DFT results

crystal  space group  system  functional  result
CuGa2Te4  I-42m  initially I-42m  hybrid DFT (HSE06)  density of electronic states g(E) within roughly 0.2 eV on either side of the Fermi level 0.394 states/eV per atom; ΔE relative to Fmm2 -0.97 meV/atom
BaMn2PSb  I4mm  spins ferromagnetic  DFT (PBEsol)  density of electronic states g(E) within roughly 0.4 eV on either side of the Fermi level 0.715 states/eV per atom; electron spin polarization in an energy window around E_F -22.99 %; maximum local spin moment 1.806 Bohr magnetons
Ca3Ni7SiGe  R-3m  ordered, space group R-3m, 0% unlike pairs  HISS  calculated energy gap 0.00 eV
FeAlGe  I4mm  -  DFT (r2SCAN)  E_form -0.05 eV per atom
Ag3I2ClBr6  C2/m  -  hybrid DFT (HSE06)  calculated minimum direct band gap 1.380 eV
Ba2Lu2Se5  Ima2  -  DFT (r2SCAN)  density ρ 5.665 g/cm^3; average nearest-neighbor distance 2.807 Å; cell parameter a 20.31 Å; lattice parameter b 7.907 Å; unit-cell parameter c 7.443 Å; mean distance between the selenium site and the 2 closest atoms 2.732 Å
Ir2Sn  Pnma  -  DFT-LDA  E_form 0.00 eV per atom
HfFeAl5  P4/mmm  biaxial ε_∥ = -2.4%, (110) plane  DFT (r2SCAN)  mean in-plane normal stress in the tension-positive convention -6.474 GPa
MgO10  P4/mmm  -  DFT-LDA  density of electronic states g(E) within roughly 0.4 eV on either side of the Fermi level 0.711 states/eV per atom
C11H7AuIN  P-1  pressure: 8 GPa  r2SCAN+D3(BJ)  maximum first-shell bond length around hydrogen 1.079 Å; relative volume change -24.28 %
CoAuCu2In8  I4/mmm  -  DFT (r2SCAN)  density ρ 8.525 g/cm^3; average nearest-neighbor distance 2.690 Å; mean distance between the cobalt site and the 8 closest atoms 2.663 Å
FrRb2NbTe4  I-42m  -  LAK  effective mass of electrons 0.79 m_0